Computed values

| compound | symmetry | case | method | remark | result |
|---|---|---|---|---|---|
| alpha-Al<sub>2</sub>O<sub>3</sub> | R-3c, #167 | F-for-O substitution complexed with a F-for-O substitution, charge -1, spin 1/2, about C1 symmetry, nucleus: F with 2 Al at 1.89 to 1.93 Å and 1 F at 2.06 Å, part of the defect, 1.89 Å from the atom with the most spin | r2SCAN on HSE06 geometries | this charge is never the stable one; in a test radical the isotropic part was over 25% off the all-electron value | a<sub>iso</sub>(¹⁹F) 120 MHz; anisotropic hf coupling A<sub>aniso</sub> of ¹⁹F (A∥ = A<sub>iso</sub> + 2A_aniso) 45.7 MHz |
| quartz (SiO<sub>2</sub>) | P3<sub>2</sub>21, #154 | F-for-O substitution complexed with a Zr-for-Si substitution, charge 0, spin 1/2, about C1 symmetry, nucleus: F with 1 Si at 1.69 Å and 1 Zr at 2.24 Å, part of the defect, 2.24 Å from the atom with the most spin | r2SCAN on HSE06 geometries | this charge is never the stable one; in a test radical the isotropic part was over 25% off the all-electron value | a<sub>iso</sub>(¹⁹F) 568 MHz; anisotropic hf coupling A<sub>aniso</sub> of ¹⁹F (A∥ = A<sub>iso</sub> + 2A_aniso) 126 MHz |
| monoclinic Ga<sub>2</sub>O<sub>3</sub> | - | F-for-O substitution complexed with a Zn-for-Ga substitution, charge +1, spin 1/2, on the Ga site with 4 O at a mean 1.84 Å and the O site with 3 Ga at a mean 1.91 Å, about C1 symmetry, nucleus: F with 1 Zn at 2.02 Å and 2 Ga at 2.07 to 2.10 Å, part of the defect, 3.1 Å from the atom with the most spin | HSE | in a test radical the isotropic part was over 25% off the all-electron value | a<sub>iso</sub>(¹⁹F) -4.16 MHz; anisotropic hf coupling A<sub>aniso</sub> of ¹⁹F (A∥ = A<sub>iso</sub> + 2A_aniso) 3.40 MHz |
| monoclinic ZrO<sub>2</sub> | P2<sub>1</sub>/c, #14 | F-for-O substitution complexed with interstitial F, charge -1, spin 1/2, on the O site with 3 Zr at a mean 2.09 Å, about C1 symmetry, nucleus: F with 3 Zr at 2.24 to 2.52 Å, 1 F at 2.27 Å and 4 O at 2.36 to 2.54 Å, part of the defect, 2.52 Å from the atom with the most spin | DD-PBE0 on HSE06 geometries | - | a<sub>iso</sub>(¹⁹F) 49.7 MHz; anisotropic hf coupling A<sub>aniso</sub> of ¹⁹F (A∥ = A<sub>iso</sub> + 2A_aniso) 7.63 MHz; Voronoi atomic spin population ρ 0.018 electrons |
| 4H-SiC | - | F-for-C substitution complexed with a Sc-for-Si substitution, 4H polytype, charge -1, spin 1/2, on the hexagonal site of Si and the quasi-cubic site of C, about Cs symmetry, nucleus: F with 1 Si at 1.61 Å and 1 Sc at 2.02 Å, part of the defect, 2.02 Å from the atom with the most spin | HSE | in a test radical the isotropic part was over 25% off the all-electron value | a<sub>iso</sub>(¹⁹F) 49.0 MHz; anisotropic hf coupling A<sub>aniso</sub> of ¹⁹F (A∥ = A<sub>iso</sub> + 2A_aniso) 52.9 MHz |
| HfZrO<sub>4</sub> | Pc, #7 | F-for-O substitution complexed with a F-for-O substitution, polar orthorhombic phase, Hf and Zr in alternate (001) planes, charge -1, spin 1/2, on the O site with 1 Hf and 2 Zr at a mean 2.11 Å and the O site with 1 Hf and 2 Zr at a mean 2.11 Å, about C1 symmetry, nucleus: F with 1 Hf at 2.19 Å, 2 Zr at 2.20 to 2.34 Å and 1 O at 2.49 Å, part of the defect, 2.2 Å from the atom with the most spin | PBEsol on HSE06 geometries | this charge is never the stable one; in a test radical the isotropic part was over 25% off the all-electron value | a<sub>iso</sub>(¹⁹F) 38.8 MHz; anisotropic hf coupling A<sub>aniso</sub> of ¹⁹F (A∥ = A<sub>iso</sub> + 2A_aniso) 29.7 MHz |
| wurtzite GaN | - | F-for-N substitution complexed with an In-for-Ga substitution, charge +1, spin 1/2, about Cs symmetry, nucleus: F with 3 Ga at 2.06 to 2.10 Å, part of the defect, 2.56 Å from the atom with the most spin | DD-PBE0 on HSE06 geometries | this charge is never the stable one | a<sub>iso</sub>(¹⁹F) 1566 MHz; anisotropic hf coupling A<sub>aniso</sub> of ¹⁹F (A∥ = A<sub>iso</sub> + 2A_aniso) 109 MHz; Voronoi atomic spin population ρ 0.139 electrons |
| ferroelectric orthorhombic HfO<sub>2</sub> | - | F-for-O substitution complexed with a N-for-O substitution, charge -1, spin 1/2, on the O site with 3 Hf at a mean 2.10 Å and the O site with 4 Hf at a mean 2.18 Å, about C1 symmetry, nucleus: F with 3 Hf at 2.15 to 2.31 Å, part of the defect, 2.15 Å from the atom with the most spin | DD-PBE0 on HSE06 geometries | this charge is never the stable one; the electron may be partly the host's own | a<sub>iso</sub>(¹⁹F) -2.95 MHz; anisotropic hf coupling A<sub>aniso</sub> of ¹⁹F (A∥ = A<sub>iso</sub> + 2A_aniso) 4.74 MHz; Voronoi atomic spin population ρ 0.009 electrons |